Calculated properties

Compound & Space group & Theory & Result \\
\hline
Ag5Sc2Cl12 & C2/m & r²SCAN+rVV10 & states at the Fermi level per eV per atom of its element (Ag 4d) 0.14; states at the Fermi level per eV per atom of its element (Sc 3d) 0.009; states at the Fermi level per eV per atom of its element (Cl 3p) 0.071 \\
Pt$_2$IrCoLa$_6$ & R3 & r2SCAN & states at the Fermi level per eV per atom of its element (La 5d) 0.71; states at the Fermi level per eV per atom of its element (La 4f) 0.072; states at the Fermi level per eV per atom of its element (Co 3d) 0.31; states at the Fermi level per eV per atom of its element (Ir 5d) 0.14; states at the Fermi level per eV per atom of its element (Pt 5d) 0.073 \\
NiBa$_2$Sb$_2$ & C2/m & r²SCAN+rVV10 & states at the Fermi level per eV per atom of its element (Ba 5d) 0.26; states at the Fermi level per eV per atom of its element (Ni 3d) 1.30; states at the Fermi level per eV per atom of its element (Sb 5s) 0.015; states at the Fermi level per eV per atom of its element (Sb 5p) 0.51 \\
Ba$_6$P$_2$Br$_3$Cl & C2/m & r²SCAN+rVV10 & states at the Fermi level per eV per atom of its element (Ba 5d) 0.63; states at the Fermi level per eV per atom of its element (P 3p) 0.053; states at the Fermi level per eV per atom of its element (Br 4p) 0.027; states at the Fermi level per eV per atom of its element (Cl 3p) 0.019 \\
Ni$_{12}$PrB$_6$ & Cmc2$_1$ & r2SCAN & states at the Fermi level per eV per atom of its element (Pr 5d) 0.48; states at the Fermi level per eV per atom of its element (Ni 3d) 0.48; states at the Fermi level per eV per atom of its element (B 2p) 0.25 \\
Sn$_2$In$_3$Sr$_2$ & C2/m & r2SCAN & states at the Fermi level per eV per atom of its element (Sr 4d) 0.45; states at the Fermi level per eV per atom of its element (In 5s) 0.12; states at the Fermi level per eV per atom of its element (In 5p) 0.30; states at the Fermi level per eV per atom of its element (Sn 5s) 0.041; states at the Fermi level per eV per atom of its element (Sn 5p) 0.48 \\
Sn$_2$CoFe & P2/m & r2SCAN & states at the Fermi level per eV per atom of its element (Fe 3d) 0.51; states at the Fermi level per eV per atom of its element (Co 3d) 0.53; states at the Fermi level per eV per atom of its element (Sn 5s) 0.023; states at the Fermi level per eV per atom of its element (Sn 5p) 0.17 \\
Y3Pd3Al2 & P63/mcm & r2SCAN & states at the Fermi level per eV per atom of its element (Y 4d) 0.88; states at the Fermi level per eV per atom of its element (Pd 4d) 0.14; states at the Fermi level per eV per atom of its element (Al 3p) 0.41 \\
RhPuAsH & P4/nmm & r2SCAN & states at the Fermi level per eV per atom of its element (Pu 6d) 0.30; states at the Fermi level per eV per atom of its element (Pu 5f) 1.38; states at the Fermi level per eV per atom of its element (Rh 4d) 0.24; states at the Fermi level per eV per atom of its element (As 4s) 0.012; states at the Fermi level per eV per atom of its element (As 4p) 0.14; states at the Fermi level per eV per atom of its element (H 1s) 0.013 \\
In$_9$Ir$_4$Mg$_{11}$ & Cmmm & r2SCAN & states at the Fermi level per eV per atom of its element (Ir 5d) 0.42; states at the Fermi level per eV per atom of its element (In 5s) 0.083; states at the Fermi level per eV per atom of its element (In 5p) 0.42 \\
SnAlEu & P6$_3$/mmc & r2SCAN & states at the Fermi level per eV per atom of its element (Eu 5d) 0.23; states at the Fermi level per eV per atom of its element (Eu 4f) 0.19; states at the Fermi level per eV per atom of its element (Al 3p) 0.076; states at the Fermi level per eV per atom of its element (Sn 5s) 0.009; states at the Fermi level per eV per atom of its element (Sn 5p) 0.068 \\
FeV$_3$ & P4/mmm & r2SCAN & states at the Fermi level per eV per atom of its element (V 3d) 0.65; states at the Fermi level per eV per atom of its element (Fe 3d) 0.37 \\
TiZr$_2$N & Immm & r2SCAN & states at the Fermi level per eV per atom of its element (Zr 4d) 0.66; states at the Fermi level per eV per atom of its element (Ti 3d) 0.78; states at the Fermi level per eV per atom of its element (N 2p) 0.037 \\
Ag$_{17}$Sr$_2$ & R$\bar{3}$m & r2SCAN & states at the Fermi level per eV per atom of its element (Sr 4d) 0.36; states at the Fermi level per eV per atom of its element (Ag 4d) 0.032 \\
Zn$_3$Rh$_2$Ca$_2$ & C2/m & r2SCAN & states at the Fermi level per eV per atom of its element (Ca 3d) 0.30; states at the Fermi level per eV per atom of its element (Rh 4d) 0.44; states at the Fermi level per eV per atom of its element (Zn 3d) 0.011 \\
InSr$_2$Si$_2$ & P4/mbm & r2SCAN & states at the Fermi level per eV per atom of its element (Sr 4d) 0.35; states at the Fermi level per eV per atom of its element (In 5s) 0.059; states at the Fermi level per eV per atom of its element (In 5p) 0.26; states at the Fermi level per eV per atom of its element (Si 3p) 0.34 \\
Hf$_6$SiBi$_2$ & P$\bar{6}$2m & r2SCAN & states at the Fermi level per eV per atom of its element (Hf 5d) 0.62; states at the Fermi level per eV per atom of its element (Si 3p) 0.15; states at the Fermi level per eV per atom of its element (Bi 6s) 0.006; states at the Fermi level per eV per atom of its element (Bi 6p) 0.064 \\
Bi2Fe2O7 & Fd-3m & r²SCAN+U & states at the Fermi level per eV per atom of its element (Bi 6s) 0.25; states at the Fermi level per eV per atom of its element (Bi 6p) 0.014; states at the Fermi level per eV per atom of its element (Fe 3d) 0.17; states at the Fermi level per eV per atom of its element (O 2p) 0.40 \\
Sn$_2$ScSr$_3$O$_9$ & P$\bar{3}$m1 & r2SCAN & states at the Fermi level per eV per atom of its element (Sr 4d) 0.029; states at the Fermi level per eV per atom of its element (Sc 3d) 0.007; states at the Fermi level per eV per atom of its element (Sn 5s) 0.00; states at the Fermi level per eV per atom of its element (Sn 5p) 0.006; states at the Fermi level per eV per atom of its element (O 2p) 0.53 \\
Pd$_2$CaGe & Pnma & r2SCAN & states at the Fermi level per eV per atom of its element (Ca 3d) 0.24; states at the Fermi level per eV per atom of its element (Pd 4d) 0.22; states at the Fermi level per eV per atom of its element (Ge 4s) 0.037; states at the Fermi level per eV per atom of its element (Ge 4p) 0.52 \\
Sc$_2$Y$_2$Si$_2$N & I4/mmm & r2SCAN & states at the Fermi level per eV per atom of its element (Y 4d) 0.93; states at the Fermi level per eV per atom of its element (Sc 3d) 0.87; states at the Fermi level per eV per atom of its element (Si 3p) 0.16; states at the Fermi level per eV per atom of its element (N 2p) 0.066 \\
Al$_9$Pt$_2$Sr$_3$ & Immm & r2SCAN & states at the Fermi level per eV per atom of its element (Sr 4d) 0.52; states at the Fermi level per eV per atom of its element (Pt 5d) 0.18; states at the Fermi level per eV per atom of its element (Al 3p) 0.31 \\
Fe$_4$Hf$_4$Si$_7$ & I4/mmm & r2SCAN & states at the Fermi level per eV per atom of its element (Hf 5d) 0.46; states at the Fermi level per eV per atom of its element (Fe 3d) 0.59; states at the Fermi level per eV per atom of its element (Si 3p) 0.088 \\
BiPtBaAs & Cmcm & r²SCAN+rVV10 & states at the Fermi level per eV per atom of its element (Ba 5d) 0.22; states at the Fermi level per eV per atom of its element (Pt 5d) 0.32; states at the Fermi level per eV per atom of its element (Bi 6s) 0.039; states at the Fermi level per eV per atom of its element (Bi 6p) 0.39; states at the Fermi level per eV per atom of its element (As 4s) 0.040; states at the Fermi level per eV per atom of its element (As 4p) 0.38 \\
Ru$_4$PrAs$_{12}$ & Im$\bar{3}$ & r2SCAN & states at the Fermi level per eV per atom of its element (Pr 5d) 0.12; states at the Fermi level per eV per atom of its element (Ru 4d) 0.40; states at the Fermi level per eV per atom of its element (As 4s) 0.011; states at the Fermi level per eV per atom of its element (As 4p) 0.37 \\
CuMn$_2$Sb$_3$ & P$\bar{4}$m2 & r2SCAN & states at the Fermi level per eV per atom of its element (Mn 3d) 0.62; states at the Fermi level per eV per atom of its element (Cu 3d) 0.13; states at the Fermi level per eV per atom of its element (Sb 5s) 0.038; states at the Fermi level per eV per atom of its element (Sb 5p) 0.40 \\
GaAg$_{10}$Mg$_6$ & P$\bar{3}$1m & r2SCAN & states at the Fermi level per eV per atom of its element (Ag 4d) 0.037; states at the Fermi level per eV per atom of its element (Ga 4s) 0.067; states at the Fermi level per eV per atom of its element (Ga 4p) 0.83 \\
Pd5InAs & P4/mmm & r2SCAN & states at the Fermi level per eV per atom of its element (Pd 4d) 0.11; states at the Fermi level per eV per atom of its element (In 5s) 0.041; states at the Fermi level per eV per atom of its element (In 5p) 0.14; states at the Fermi level per eV per atom of its element (As 4s) 0.028; states at the Fermi level per eV per atom of its element (As 4p) 0.21 \\
AlAu$_4$Cu$_2$Sb & R$\bar{3}$m & r2SCAN & states at the Fermi level per eV per atom of its element (Cu 3d) 0.11; states at the Fermi level per eV per atom of its element (Au 5d) 0.089; states at the Fermi level per eV per atom of its element (Al 3p) 0.31; states at the Fermi level per eV per atom of its element (Sb 5s) 0.037; states at the Fermi level per eV per atom of its element (Sb 5p) 0.56 \\
FeCo3Ir4 & I4/mmm & r2SCAN & states at the Fermi level per eV per atom of its element (Fe 3d) 0.49; states at the Fermi level per eV per atom of its element (Co 3d) 0.97; states at the Fermi level per eV per atom of its element (Ir 5d) 0.89 \\
Al$_2$PdIr$_2$CrTi$_2$ & P$\bar{4}$m2 & r2SCAN & states at the Fermi level per eV per atom of its element (Ti 3d) 0.48; states at the Fermi level per eV per atom of its element (Cr 3d) 1.04; states at the Fermi level per eV per atom of its element (Ir 5d) 0.30; states at the Fermi level per eV per atom of its element (Pd 4d) 0.31; states at the Fermi level per eV per atom of its element (Al 3p) 0.14 \\
Al$_2$Pd$_2$MgLi & P$\bar{3}$m1 & r2SCAN & states at the Fermi level per eV per atom of its element (Pd 4d) 0.16; states at the Fermi level per eV per atom of its element (Al 3p) 0.37 \\